* amorphous WO3 with 4.1 OH per nm² (a model of tungsten's native oxide), MoO2Cl2 adsorbed on a full inhibitor layer of acetic acid (bound by AcOH + OH* → C2H3O2* + H2O; 3.4 per nm²), 1.46 nm² cell, gas at 10 Pa: transition-state theory on HSE06-D3(BJ)//r2SCAN+rVV10 (remark: not checked against measurements; one patch of a glass that a learned potential made; with estimated vibrations) lg θeq for molecular adsorption at 400 °C, with no reactions considered -6.5
* clean TiN (100) facet, MoOCl4 adsorbed on a full inhibitor layer of aniline (bound by aniline → C6H6N* + ½ H2; 4.5 per nm²), 1.78 nm² supercell, gas pressure 10 Pa: transition-state theory on optB88-vdW//r2SCAN+rVV10 (remark: not checked against measurements; its electronic state is in doubt; the adsorbed precursor is ionized, so this holds only at about one per cell; with estimated vibrations) lg θeq for molecular adsorption at 400 °C, with no reactions considered -3.3
* hydroxylated m-ZrO2(-111) slab carrying 4.5 bridging OH per nm², tricarbonyl(2,3-dimethylbutadiene)ruthenium adsorbed, 1.33 nm² supercell, gas pressure 10 Pa: transition-state theory on ωB97M-V//r2SCAN+rVV10 (remark: not checked against measurements) lg θeq for molecular adsorption at 250 °C, with no reactions considered -5.0
* bare Ru(0001), methanethiol adsorbed, 1.01 nm² cell, gas at 10 Pa: transition-state theory on rev-vdW-DF2//r2SCAN+rVV10 (remark: this method missed its lab check on desorption) lg θeq for molecular adsorption at 250 °C, with no reactions considered 0.0
* amorphous SiO2 film surface with an areal OH density of 4.1/nm², MoCl5 adsorbed on a full inhibitor layer of (3-aminopropyl)triethoxysilane (bound by APTES + H* → SiC7H18NO2* + C2H6O; 1.4 per nm²), 1.45 nm² supercell, gas pressure 10 Pa: transition-state theory on optB88-vdW//r2SCAN+rVV10 (remark: not checked against measurements; one patch of a glass that a learned potential made; the slab has a lower form; with estimated vibrations) lg θeq for molecular adsorption at 400 °C, with no reactions considered -7.0
* amorphous Al2O3 with 7.2 OH per nm², trimethylaluminium adsorbed on a full inhibitor layer of (dimethylamino)trimethylsilane (bound by SiMe3(NMe2) + H* → SiC3H9* + C2H7N; 2.7 per nm²), less one molecule per cell,, 1.11 nm² cell, gas at 10 Pa: transition-state theory on rev-vdW-DF2//r2SCAN+rVV10 (remark: not checked against measurements; one patch of a glass that a learned potential made; the slab has a lower form; with estimated vibrations) lg θeq for molecular adsorption at 250 °C, with no reactions considered -0.2
* amorphous Si2N2O substrate exposing 1.7 NH2, 3.4 OH and 3.4 NH sites per square nanometer, B2H6 adsorbed, 1.18 nm² supercell, gas pressure 10 Pa: transition-state theory on rev-vdW-DF2//r2SCAN+rVV10 (remark: not checked against measurements; one patch of a glass that a learned potential made; the slab has a lower form) lg θeq for molecular adsorption at 250 °C, with no reactions considered -8.0
* bare molybdenum(110), ethanethiol adsorbed, 1.12 nm² supercell, gas pressure 10 Pa: transition-state theory on r2SCAN+rVV10 lg θeq for molecular adsorption at 250 °C, with no reactions considered 0.0
* bare tungsten(110), dichlorobis(cyclopentadienyl)hafnium adsorbed on a full inhibitor layer of acetylacetone (enol) (bound by Hacac → C5H7O2* + ½ H2; 2.7 per nm²), 1.48 nm² supercell, gas pressure 10 Pa: transition-state theory on rev-vdW-DF2//r2SCAN+rVV10 (remark: not checked against measurements; with estimated vibrations) lg θeq for molecular adsorption at 250 °C, with no reactions considered -10.3
* amorphous HfO2 film surface with an areal OH density of 6.7/nm², HfI4 adsorbed on a full inhibitor layer of acetylacetone (enol) (bound by Hacac + OH* → C5H7O2* + H2O; 3.3 per nm²), less one molecule per cell,, 1.19 nm² supercell, gas pressure 10 Pa: transition-state theory on HSE06-D3(BJ)//r2SCAN+rVV10 (remark: not checked against measurements; one patch of a glass that a learned potential made; with estimated vibrations) lg θeq for molecular adsorption at 250 °C, with no reactions considered 0.0
* amorphous Ta2O5 film surface with an areal OH density of 4.7/nm², HfCl4 adsorbed on a full inhibitor layer of acetic acid (bound by AcOH + OH* → C2H3O2* + H2O; 3.9 per nm²), 1.27 nm² supercell, gas pressure 10 Pa: transition-state theory on optB88-vdW//r2SCAN+rVV10 (remark: not checked against measurements; one patch of a glass that a learned potential made; the slab has a lower form; with estimated vibrations) lg θeq for molecular adsorption at 250 °C, with no reactions considered 0.0
* a-Si3N4 with an areal density of 4.3 per nm² for NH2 and 4.3 per nm² for NH, tetrakis(dimethylamido)hafnium adsorbed on a full inhibitor layer of hexafluoroacetylacetone (enol) (bound by Hhfac + NH2* → C5HO2F6* + NH3; 1.7 per nm²), less one molecule per cell,, 1.16 nm² supercell, gas pressure 10 Pa: transition-state theory on HSE06-D3(BJ)//r2SCAN+rVV10 (remark: not checked against measurements; one patch of a glass that a learned potential made; the slab has a lower form; with estimated vibrations) lg θeq for molecular adsorption at 250 °C, with no reactions considered -5.9
* bare Cu(111), bis(ethylcyclopentadienyl)ruthenium adsorbed on a full inhibitor layer of 2,2,6,6-tetramethyl-3,5-heptanedione (enol) (bound by Hthd → C11H19O2* + ½ H2; 1.3 per nm²), 1.48 nm² cell, gas at 10 Pa: transition-state theory on optB88-vdW//r2SCAN+rVV10 (remark: not checked against measurements; the inhibitors move aside, over an unknown barrier; with estimated vibrations) lg θeq for molecular adsorption at 250 °C, with no reactions considered -5.2
* AlN(0001) with a mixed 3:1 NH2:NH3 termination, one group on every top Al atom, bis(ethylcyclopentadienyl)ruthenium adsorbed, 1.00 nm² supercell, gas pressure 10 Pa: transition-state theory on ωB97M-V//r2SCAN+rVV10 (remark: not checked against measurements; crowded by its periodic images; the polar slab has an unscreened field) lg θeq for molecular adsorption at 250 °C, with no reactions considered -5.2